Simulation summary

bismuth magnesium oxide (Bi₂MgO₄) (space group C2/m), titanium substituting for magnesium | the study of a defect in HSE06 (in r²SCAN's lattice) | defect's donor level by HSE06, below the conduction-band bottom 0.24 eV | defect's acceptor level by HSE06, above the valence-band top 3.07 eV
Zn₂GeSiN₄ (space group P2₁), cobalt substituting for zinc | the study of a defect in HSE06 (in r²SCAN's lattice) | defect's donor level by HSE06, below the conduction-band bottom 3.45 eV | defect's deepest level by HSE06, from the nearer band edge 0.75 eV
Sc₄SeS₅ (space group C2/m), tellurium substituting for sulfur | the study of a defect in HSE06 (in r²SCAN's lattice) | defect's donor level by HSE06, below the conduction-band bottom 0.38 eV | defect's deepest level by HSE06, from the nearer band edge 0.47 eV
magnesium cadmium zinc selenide (Mg₂CdZnSe₄) (space group I4̄2m), vanadium substituting for cadmium | the study of a defect in HSE06 (with r²SCAN+rVV10's lattice and size correction) | defect's donor level by HSE06, below the conduction-band bottom 1.24 eV | defect's deepest level by HSE06, from the nearer band edge 1.24 eV
yttrium scandium nitride (YScN₂) (space group R3̄m), zirconium substituting for yttrium | a hydrogen-like model (on r²SCAN's band mass) (remark: a hydrogen-like estimate) | defect's donor level by HSE06, below the conduction-band bottom 0.00 eV | defect's deepest level by HSE06, from the nearer band edge 0.00 eV
Sr5Ga6O14 (space group P21/c), Zr on Sr's site | the study of a defect in HSE06 (with r²SCAN's lattice and size correction) | defect's donor level by HSE06, below the conduction-band bottom 1.14 eV | defect's deepest level by HSE06, from the nearer band edge 1.14 eV
zinc-blende InP (space group F-43m), Hf on In's site | a hydrogen-like model (on r²SCAN+rVV10's band mass) (remark: a hydrogen-like estimate) | defect's donor level by HSE06, below the conduction-band bottom 0.01 eV | defect's deepest level by HSE06, from the nearer band edge 0.01 eV
beta-V₂O₅, zirconium substituting for vanadium | the study of a defect in HSE06 (on r²SCAN+rVV10's structures) | defect's donor level by HSE06, below the conduction-band bottom 1.90 eV | defect's acceptor level by HSE06, above the valence-band top 0.99 eV | defect's deepest level by HSE06, from the nearer band edge 0.99 eV
cadmium zinc sulfide (CdZn₂S₃) (space group Cc), tungsten substituting for cadmium | the study of a defect in HSE06 (with r²SCAN's lattice and size correction) | defect's donor level by HSE06, below the conduction-band bottom 0.48 eV | defect's deepest level by HSE06, from the nearer band edge 1.22 eV
CdI2-type HfSe₂, hafnium self-interstitial | a hydrogen-like model (on r²SCAN+rVV10's band mass) (remark: a hydrogen-like estimate) | defect's donor level by HSE06, below the conduction-band bottom 0.01 eV
bismuth indium sulfide (BiInS₃) (space group P2₁/m), niobium substituting for bismuth | the study of a defect in HSE06 (with r²SCAN+rVV10's lattice and size correction) | defect's donor level by HSE06, below the conduction-band bottom 0.61 eV | defect's acceptor level by HSE06, above the valence-band top 1.82 eV | defect's deepest level by HSE06, from the nearer band edge 0.85 eV
Ag₃PS₄ (space group Pmn2₁), interstitial hydrogen | the study of a defect in HSE06 (with r²SCAN's lattice and size correction) | defect's donor level by HSE06, below the conduction-band bottom 0.96 eV | defect's acceptor level by HSE06, above the valence-band top 1.30 eV | defect's deepest level by HSE06, from the nearer band edge 0.96 eV | formation energy of interstitial H⁺ at the valence-band top, from H2 gas, by HSE06 0.42 eV
Hg₂MoO₃(SeO₃) (space group Pbcm), interstitial carbon | the study of a defect in HSE06 (with r²SCAN's lattice and size correction) | defect's donor level by HSE06, below the conduction-band bottom 0.51 eV | defect's deepest level by HSE06, from the nearer band edge 1.09 eV
Bi₄Sb₂S₉ (space group C2/c), germanium substituting for bismuth | the study of a defect in HSE06 (with r²SCAN+rVV10's lattice and size correction) | defect's donor level by HSE06, below the conduction-band bottom 0.96 eV | defect's acceptor level by HSE06, above the valence-band top 1.03 eV | defect's deepest level by HSE06, from the nearer band edge 0.96 eV
Be₂Ge₂As₃P (space group C2), selenium substituting for phosphorus | a hydrogen-like model (on r²SCAN's band mass) (remark: a hydrogen-like estimate) | defect's donor level by HSE06, below the conduction-band bottom 0.04 eV | defect's deepest level by HSE06, from the nearer band edge 0.04 eV
C₃S₂ (space group Cmce), boron substituting for carbon | the study of a defect in HSE06 (with r²SCAN+rVV10's lattice and size correction) | defect's donor level by HSE06, below the conduction-band bottom 1.79 eV | defect's acceptor level by HSE06, above the valence-band top 1.34 eV | defect's deepest level by HSE06, from the nearer band edge 1.14 eV
Sc2Ge2O7 (space group Fd-3m), W on Sc's site | the study of a defect in HSE06 (with r²SCAN's lattice and size correction) | defect's donor level by HSE06, below the conduction-band bottom 1.25 eV | defect's acceptor level by HSE06, above the valence-band top 4.76 eV | defect's deepest level by HSE06, from the nearer band edge 2.12 eV
titanium tin oxide (Ti₇Sn₃O₂₀) (space group Cmmm), antimony substituting for tin | the study of a defect in HSE06 (in r²SCAN's lattice) | defect's donor level by HSE06, below the conduction-band bottom 0.27 eV | defect's acceptor level by HSE06, above the valence-band top 3.30 eV | defect's deepest level by HSE06, from the nearer band edge 0.27 eV
indium aluminum arsenide (In₃AlAs₄) (space group P4̄3m), tin substituting for indium | a hydrogen-like model (on r²SCAN+rVV10's band mass) (remark: a hydrogen-like estimate) | defect's donor level by HSE06, below the conduction-band bottom 0.01 eV | defect's deepest level by HSE06, from the nearer band edge 0.01 eV
zinc blende GeSi (space group F4̄3m), sulfur substituting for germanium | the study of a defect in HSE06 (with r²SCAN's lattice and size correction) | defect's donor level by HSE06, below the conduction-band bottom 0.27 eV | defect's deepest level by HSE06, from the nearer band edge 0.41 eV
barium tungsten oxide (Ba₃W₂O₉) (space group R3̄c), yttrium substituting for barium | the study of a defect in HSE06 (with r²SCAN's lattice and size correction) | defect's donor level by HSE06, below the conduction-band bottom 1.19 eV | defect's acceptor level by HSE06, above the valence-band top 3.89 eV | defect's deepest level by HSE06, from the nearer band edge 1.19 eV
Na3ErV2O8 (space group P21/c), Ni on Na's site | the study of a defect in HSE06 (in r²SCAN's lattice) (remark: 4f levels left out) | defect's donor level by HSE06, below the conduction-band bottom 1.51 eV | defect's deepest level by HSE06, from the nearer band edge 1.51 eV
high-temperature GeS₂, iron substituting for germanium | the study of a defect in HSE06 (with r²SCAN+rVV10's lattice and size correction) | defect's donor level by HSE06, below the conduction-band bottom 3.31 eV | defect's acceptor level by HSE06, above the valence-band top 0.99 eV | defect's deepest level by HSE06, from the nearer band edge 0.99 eV
Sr3SiO (space group Pnma), Sb on Si's site | a hydrogen-like model (on r²SCAN+rVV10's band mass) (remark: a hydrogen-like estimate) | defect's donor level by HSE06, below the conduction-band bottom 0.00 eV | defect's deepest level by HSE06, from the nearer band edge 0.00 eV
baddeleyite-type HfO₂, bromine substituting for oxygen | the study of a defect in HSE06 (with r²SCAN's lattice and size correction) | defect's donor level by HSE06, below the conduction-band bottom 0.54 eV | defect's acceptor level by HSE06, above the valence-band top 5.62 eV | defect's deepest level by HSE06, from the nearer band edge 0.54 eV
In₄GeS₄ (space group Pa3̄), interstitial hydrogen | a hydrogen-like model (on r²SCAN's band mass) (remark: a hydrogen-like estimate) | defect's donor level by HSE06, below the conduction-band bottom 0.02 eV | defect's deepest level by HSE06, from the nearer band edge 0.02 eV
MgGa₂SiN₄ (space group I4̄2m), interstitial oxygen | the study of a defect in HSE06 (with r²SCAN's lattice and size correction) | defect's donor level by HSE06, below the conduction-band bottom 3.62 eV | defect's acceptor level by HSE06, above the valence-band top 3.06 eV | defect's deepest level by HSE06, from the nearer band edge 1.13 eV
calcium molybdenum oxide (Ca₂MoO₅) (space group C2), interstitial cobalt | the study of a defect in HSE06 (with r²SCAN's lattice and size correction) | defect's donor level by HSE06, below the conduction-band bottom 1.22 eV | defect's deepest level by HSE06, from the nearer band edge 1.81 eV
Ca3MoO6 (space group R-3), interstitial Ca | the study of a defect in HSE06 (with r²SCAN's lattice and size correction) | defect's donor level by HSE06, below the conduction-band bottom 0.88 eV | defect's deepest level by HSE06, from the nearer band edge 1.18 eV
6H-SiC (space group P63mc), As on C's site | the study of a defect in HSE06 (with r²SCAN's lattice and size correction) | defect's donor level by HSE06, below the conduction-band bottom 0.13 eV | defect's deepest level by HSE06, from the nearer band edge 0.13 eV
In₂GeSe (space group I4̄2d), iodine substituting for selenium | a hydrogen-like model (on r²SCAN's band mass) (remark: a hydrogen-like estimate) | defect's donor level by HSE06, below the conduction-band bottom 0.00 eV | defect's deepest level by HSE06, from the nearer band edge 0.00 eV
P₄O₃S₆ (space group P2₁/m), tellurium substituting for phosphorus | the study of a defect in HSE06 (with r²SCAN+rVV10's lattice and size correction) | defect's donor level by HSE06, below the conduction-band bottom 2.54 eV | defect's acceptor level by HSE06, above the valence-band top 2.42 eV | defect's deepest level by HSE06, from the nearer band edge 1.78 eV